{"formula": "H-covered Ge(001)-(2×1) with one Sn atom as the other half of the first atom's dimer", "case": "reaction H* + H* → H2(g) (recombinative desorption) at neighbouring atoms of two dimers in one row (Ge-H and Ge-H), 2.56 nm² supercell", "xc": "RPBE//r²SCAN+rVV10", "remark": "r2SCAN+rVV10 missed its lab check on barriers", "ΔE‡ [eV]": 1.42, "reverse reaction barrier relative to the adsorbed product state [eV]": 0.38}
{"formula": "amorphous Ta2O5 with 4.7 OH per nm²", "case": "reaction BuSH → SBu* + H* (by S-H scission; BuSH = butanethiol), 1.27 nm² cell", "xc": "HSE06-D3(BJ)//r²SCAN+rVV10", "remark": "r2SCAN+rVV10 missed its lab check on barriers; one patch of a glass that a learned potential made; the slab has a lower form", "reaction barrier from the adsorbed state [eV]": 0.77, "apparent activation energy relative to the separated reactants [eV]": -0.60}